Calculated properties

the gas-phase dissociative electron attachment e⁻ + HNEtMe → CH3NHCHCH3 + H⁻, parent molecule: ethylmethylamine by r²SCAN-D4//ωB97X-D3(BJ) (remark: not checked against measurements) => thermochemical threshold at 0 K 2.93 eV
AlN (space group No. 186), ordered alloy with Y on 1 of 6 Al sites, wurtzite, charge-neutral Al5YN6 supercell, space group P31m, uniaxial tension along [0001], other stress components relaxed by DFT-r2SCAN => transverse strain perpendicular to the loading direction and to [2-1-10] at 14.3% tensile strain -2.1 %, transverse strain perpendicular to the loading direction and to [2-1-10] at 15% tensile strain -2.2 %, transverse strain perpendicular to the loading direction and to [2-1-10] at 15.6% tensile strain -2.2 %, transverse strain perpendicular to the loading direction and to [2-1-10] at 16.2% tensile strain -2.2 %
otherwise H-passivated Ge(001)-2×1 surface, reaction Si2H6(g) → SiH3* + SiH3* (dissociative adsorption; SiH3 goes to the Ge atom and SiH3 to the Si atom) at the two atoms of one dimer (bare Ge and bare Si), lateral cell area of 2.56 nm² by rev-vdW-DF2//r²SCAN+rVV10 (remark: r2SCAN+rVV10 missed its lab check on barriers) => energy barrier measured from the adsorbed state 0.75 eV, transition-state energy relative to the separated reactants 0.27 eV, E_a,rev 2.29 eV, E_a,overall (largest energy increase from any state to a later one) 0.75 eV
electron-impact fragmentation of NHBr2 gas into the cation NBr2⁺ and the atomic anion H⁻ by CCSD(T)//ωB97X-D3(BJ) (remark: not checked against measurements) => thermochemical threshold at 0 K 12.30 eV
ZrSiO4 (space group I41/amd), P on Zr's site by DD-RSH-CAM (remark: a charge may not be stable; the carriers may be the host's own; this method missed its lab check) => (-/2-) CTL above the VBM 7.27 eV, (-/2-) CTL below the CBM 0.71 eV, (2-/3-) CTL above the VBM 7.42 eV, (2-/3-) CTL below the CBM 0.55 eV
m-HfO2 (110) slab in vacuum (P21/c, 8 cation layers), 38 Å² surface cell, 5 H2O added to each of the top and bottom faces by PBEsol on r²SCAN+rVV10 geometries (remark: the same calculation in r2SCAN+rVV10 missed its lab check) => surface energy γ (mean of both faces, relative to the crystal and free H2O at 0 K) -0.94 J m-2, energy of adsorption on the initially bare film, per H2O (negative when energetically favoured) -1.169 eV
stack of HfO2 (monoclinic, (010) orientation) between TiN(001) electrodes with its oxygen content raised by 3.7 atoms/nm², O atom (bonded to 1 Nb at 1.80 Å and 1 Ti at 1.97 Å with an angle of 122°; bonded to the added Nb; 1.9 Å into the monoclinic HfO2(010) from the electrode's outer plane) at Nb on Hf's site (2.9 Å into the monoclinic HfO2(010) from the electrode's outer plane) in a stack by r²SCAN ΔSCF (remark: atoms' shifts narrowly missed their lab check; one small model of the interface; the shift's zero is unsure by a few tenths of an eV) => O 1s binding energy shift referenced to the average in defect-free monoclinic HfO2(010) at 3–5.5 Å from the metal -0.43 eV
reaction Pt(CO)3(NH3)⁺(g) → Pt(CO)2(NH3)(g) + CO⁺(g) by ωB97M-V//ωB97X-D3(BJ) (remark: not checked against measurements) => D(0 K) 7.48 eV
formation of 2 OH* from H2O* and O* on the Co/Si-terminated (110) facet of CoSi2 by harmonic transition-state theory on RPBE//rev-vdW-DF2 => base-10 logarithm of the per-site forward rate constant in s⁻¹ at 200 °C and unit coverages 8.8, base-10 logarithm of the per-site forward rate constant in s⁻¹ at 300 °C and unit coverages 9.2, base-10 logarithm of the per-site forward rate constant in s⁻¹ at 400 °C and unit coverages 9.5, log10(k_rev/s⁻¹) at 300 °C, per site at unit coverages 9.5
gas-phase dissociative ionization e⁻ + Hf(iPr)Cl3 → Hf(iPr)Cl2⁺ (rearranged) + Cl + 2 e⁻ by ωB97M-V//ωB97X-D3(BJ) (remark: not checked against measurements) => thermochemical threshold at 0 K 12.02 eV
low (α) cristobalite SiO2(101) with 4.9 nm⁻² single silanols, after F substitution of 2.5 nm⁻² OH, reaction OH(surface) + HF(g) → F(surface) + H2O(g), A = 1.63 nm² per surface cell by r²SCAN+rVV10 (remark: not checked against measurements) => average reaction energy from zero to this coverage -0.35 eV, average ΔE of reaction over the coverage range from 1.2 per nm² to the present coverage -0.35 eV
C (space group No. 227), Cu in an interstitial position (Cu_i), net charge +1 e by DFT-PBEsol (remark: from a small supercell, whose images affect the defect strongly) => interatomic separation r(Cu-C) for the 4 C atoms closest to Cu 1.73 Å, interatomic distance r between Cu and its 5th–10th closest C atoms 1.91 Å